DFT results

At the r2SCAN+rVV10//rev-vdW-DF2 level, O2* splitting into 2 O* on Rh(111) precovered with 1.9 MeCp per nm² (1.57 nm² cell) (remark: the same calculation in rev-vdW-DF2 missed its lab check on clean surfaces' barriers; the slab's lower magnetic state isn't used) shows a forward barrier E_a,fwd, referenced to the adsorbed reactant of 0.12 eV and a reverse barrier referenced to the products adsorbed separately of 2.76 eV.